- Be2Re, (10-10)-oriented film, around 11 angstroms thick, outermost beryllium swapped out for hafnium: hybrid DFT (HSE06) density of states within about 0.2 eV of the Fermi level 0.381 states/eV per atom
- Mn2Ir2Co2GaSi [P-4m2, #115], Ge_Ga, site fraction 1/4: DFT (r2SCAN) lattice constant a 4.136 Å, lattice constant c 5.895 Å, mean distance from the doped site to its 8 nearest neighbours 2.554 Å, change in volume per atom 0.171 %